Simulation summary

Task: estimate the BLYP result for BiTa$_2$K$_3$O$_9$ (space group No. 164) (remark: doubtful: it includes the strain energy of another functional's geometry).
Answer: ΔH$_f$ -2.22 eV per atom